Computed values

Formula  Space group  Case  Theory  Remark  Surface energy [J/m^2]
IrCuB  Fdd2, no. 43  (1 0 0) slab, 8.6 Å thick  LDA  doubtful: it includes the strain energy of another functional's geometry  2.63